DFT results

With r²SCAN, we obtain for the (101) face of CCeCr2Si2 (P4/mmm, no. 123) a surface energy γ of 1.74 J m-2.

With r²SCAN, we obtain for the (111) surface of Ba6Sr2Ni (Fm-3m) a surface energy γ of 0.27 J m-2.

With r2SCAN+rVV10, we obtain for the (211) face of AgSnTe2 (silver tin telluride) (P4/mmm, no. 123) (remark: perhaps lowered by a distortion) a surface energy γ of 0.46 J m-2.

Calculations on the (111) face of Na2Mg3Mo4O16 (sodium magnesium molybdenum oxide) (P1, no. 1) with r²SCAN yield a surface energy γ of 0.50 J m-2.

Calculations on the (31-1) face of AsGe2Te6 (C2/c, no. 15) with r2SCAN+rVV10 yield a surface energy γ of 0.31 J m-2.

Calculations on the (110) surface of Zn3Sn2O7 (Cmc21) with r²SCAN yield a surface energy γ of 1.48 J m-2.

Calculations on the (100) face of Rb2Te5 (rubidium telluride) (C2/m, no. 12) with r²SCAN yield a surface energy γ of 0.19 J m-2.

Calculations on the (21-30) face of hexagonal gadolinium hydroxide with r²SCAN yield a surface energy γ of 0.44 J m-2.

With r2SCAN+rVV10, we obtain for the (141) face of Cs2CaSe2 (cesium calcium selenide) (Ibam, no. 72) a surface energy γ of 0.36 J m-2.

Calculations on the (311) face of Bi2GeO5 (Cmc2_1, no. 36) with r2SCAN+rVV10 yield a surface energy γ of 0.96 J m-2.

Calculations on the (-211) face of intermetallic Pd3Ag6Au2 (P-1, no. 2) with r²SCAN yield a surface energy γ of 1.06 J m-2.

With r²SCAN, we obtain for the (101) face of Hf2Pd3P3 (hafnium palladium phosphide) (Pnma, no. 62) a surface energy γ of 1.23 J m-2.

With r²SCAN, we obtain for the (001) face of intermetallic NdPd2Sn2 (P4/nmm, no. 129) a surface energy γ of 1.18 J m-2.

With r2SCAN+rVV10, we obtain for the (101) face of intermetallic NaIn2Ga (Pnma, no. 62) a surface energy γ of 0.62 J m-2.

With r²SCAN, we obtain for the (102) face of CdN2Si (I-42d, no. 122) a surface energy γ of 2.04 J m-2.

With r2SCAN+rVV10, we obtain for the (001) face of Ba10Bi7Nb3O30 (barium bismuth niobium oxide) (P-1, no. 2) a surface energy γ of 0.80 J m-2.

Calculations on the (011) face of magnesium sesquicarbide (Pnnm, no. 58) with r²SCAN yield a surface energy γ of 0.89 J m-2.

Calculations on the (310) surface of SrAg8Al4 (I4/mmm) with r²SCAN yield a surface energy γ of 1.06 J m-2.

Calculations on the (120) face of wolframite-type zinc molybdate with r2SCAN+rVV10 yield a surface energy γ of 0.93 J m-2.

Calculations on the (310) face of intermetallic In5Bi3 (I4/mcm, no. 140) with LDA yield a surface energy γ of 0.46 J m-2.

Calculations on the (110) face of intermetallic LaCoNi4 (Cmmm, no. 65) with r²SCAN yield a surface energy γ of 1.73 J m-2.

With r²SCAN, we obtain for the (100) face of Ti3AlC (titanium aluminum carbide) (Pm-3m, no. 221) a surface energy γ of 2.07 J m-2.

Calculations on the (10-11) face of ordered ZnSe0.8S0.2 (P3m1, no. 156) with r2SCAN+rVV10 yield a surface energy γ of 0.62 J m-2.

With r2SCAN+rVV10, we obtain for the (130) face of intermetallic CaPtIn2 (Cmcm, no. 63) a surface energy γ of 1.06 J m-2.

Calculations on the (100) face of Ba5Bi2O2 (barium bismuth oxide) (Ima2, no. 46) with r²SCAN yield a surface energy γ of 0.39 J m-2.

With r2SCAN+rVV10, we obtain for the (113) face of NaCuTe (sodium copper telluride) (P4/nmm, no. 129) a surface energy γ of 0.39 J m-2.

With r²SCAN, we obtain for the (203) surface of Ba2CaCu2HgO6 (P4/mmm) (remark: may be polar) a surface energy γ of 0.88 J m-2.

With r2SCAN+rVV10, we obtain for the (102) face of CuInSTe (I2_12_12_1, no. 24) a surface energy γ of 0.51 J m-2.

With r²SCAN, we obtain for the (001) surface of Ta5W2 (I4/mmm) a surface energy γ of 2.97 J m-2.

With r²SCAN, we obtain for the (110) surface of Gd3ScO6 (Cmc21) a surface energy γ of 0.97 J m-2.

Calculations on the (001) face of lithium orthotantalate (P2/c, no. 13) with r²SCAN yield a surface energy γ of 0.97 J m-2.

With r²SCAN, we obtain for the (001) surface of SbSe2 (C2/m) a surface energy γ of 0.07 J m-2.